Simulation summary

[r2SCAN+rVV10] NaPuTeSe [R3m]: nearest neighbours (Pu–Se) = 2.94 Å, nearest neighbours (Na–Se) = 3.09 Å, nearest neighbours (Pu–Te) = 3.13 Å
[DFT-r2SCAN] Rb₅ScO₄ [Pmmn]: nearest neighbours (Sc–O) = 2.01 Å, nearest neighbours (Rb–O) = 2.79 Å